Simulation summary

With PBEsol, we obtain for a neutral Ga-site vacancy (VGa) in rhombohedral WGa3In3O12 in #146 (supercell size: 38 atoms) a total spin magnetic moment of the cell of 3 μB and a maximum atom-resolved spin moment of 0.671 μB.
Calculations on a substitutional Ge impurity at the P site (GeP) (site 1 of 2) in triclinic CoBaP2O7 in #2 (1-in-12 replacement) with PBEsol yield a total spin magnetic moment of the cell of 19 μB and a maximum atom-resolved spin moment of 2.617 μB.
With PBEsol, we obtain for MnCd7As16 in C2 (close pair) a total spin magnetic moment of the cell of 9.997 μB, a maximum atom-resolved spin moment of 4.178 μB and a pair interaction energy E_int (negative values indicate attraction) of -0.012 eV.
With PBEsol, we obtain for a substitutional Au impurity at the Si site (AuSi) in trigonal dimagnesium silicate in #164 (1-in-6 replacement) a total spin magnetic moment of the cell of 1 μB and a maximum atom-resolved spin moment of 0.496 μB.
With r2SCAN-L, we obtain for a substitutional Pb impurity at the Rh site (PbRh) in rhombohedral Ni2FeRhO6 in #146 (1-in-4 replacement) (remark: doubtful: the moment doesn't fit the electron count, so bands are partly filled on this k-mesh) a total spin magnetic moment of the cell of 16.56 μB and a maximum atom-resolved spin moment of 1.866 μB.
With LDA, we obtain for a substitutional Se impurity at the Br site (SeBr) (site 1 of 4) in orthorhombic cesium tetrabromothallate in #19 (doped with 6.25% selenium) (remark: doubtful) a total spin magnetic moment of the cell of 0.333 μB and a maximum atom-resolved spin moment of 0.099 μB.
Calculations on a neutral At antisite on the Cd site (AtCd) (site 1 of 2) in rhombohedral CdAt2 in #166 (supercell size: 24 atoms) with PBEsol+SOC (remark: doubtful) yield a total spin magnetic moment of the cell of 0.448 μB, a maximum atom-resolved spin moment of 0.117 μB and a maximum absolute local orbital moment of 0.089 μB.
Calculations on a substitutional Ru impurity at the Sn site (RuSn) in 2H-stannic sulfide in #164 (1-in-9 replacement) with rVV10 yield a total spin magnetic moment of the cell of 1.918 μB and a maximum atom-resolved spin moment of 0.806 μB.
With r2SCAN, we obtain for a neutral Ni antisite on the Cu site (NiCu) (site 1 of 2) in tetragonal Cu4Ni3 in #139 (supercell size: 35 atoms) (remark: doubtful) a total spin magnetic moment of the cell of 7.332 μB.
With LDA, we obtain for Li substituting for Si in ZrSiO4 in I41/amd (1 in 6) a total spin magnetic moment of the cell of 3 μB and a maximum atom-resolved spin moment of 0.527 μB.
With HSE06, we obtain for a neutral Si-site vacancy (VSi) in langasite-type Ba3Fe3Si2TaO14 (supercell size: 46 atoms) (remark: not the ground state) a total spin magnetic moment of the cell of 28 μB and a maximum atom-resolved spin moment of 4.006 μB.
Calculations on H substituting for O (site 1 of 4) in La3ScO6 in Cmc21 (1 in 24) with HSE06 yield a total spin magnetic moment of the cell of 1 μB and a maximum atom-resolved spin moment of 0.139 μB.